First-principles data

According to r²SCAN, strontium magnesium niobate (Sr₃MgNb₂O₉) (P-3c1) (species: CO2) has an energy given off on taking up CO2 of 1.37 eV per molecule and a mass that the first step takes up as CO2 of 16.0 %.